Simulation summary

With HSE06 on r²SCAN geometries, we obtain for a Zn atom (bonded to 4 O; 3.82 Å from the defect) at an O vacancy (charge +2; the missing O was bonded to 2 In, 1 Ga and 1 Zn; nearest metals Ga at 2.1 Å, In at 2.2 Å, In at 2.7 Å, Zn at 2.9 Å and Ga at 3.1 Å) in InGaZnO4 (amorphous, low density, 4.75 g/cm³) (remark: such values missed their lab check; a learned potential made the glass; includes a lasting rearrangement of the glass; the sign means little, as η is near 1) a ⁶⁷Zn NQCC (C_Q) of -30.7 MHz.